At the r2SCAN+rVV10 level, a 6-atom Mg cluster on the bare, p(2×2)-reconstructed Si(100) surface with buckled dimers (putative global minimum, unreacted with the surface) (remark: this method missed its lab check; may include a change of the surface itself) shows an energy gain per atom on clustering of isolated adatoms (positive if clustering is favorable) of -0.06 eV. According to hybrid DFT (HSE06), the Ga(Al)–Mg(Al) center in AlN (charge 0, spin 1/2, about Cs symmetry, nucleus: N with 2 Al at 1.90 Å, 1 Ga at 1.96 Å and 1 Mg at 2.24 Å, with the most spin) has an atomic p spin population ρ_p (PAW sphere) of 0.437 electrons.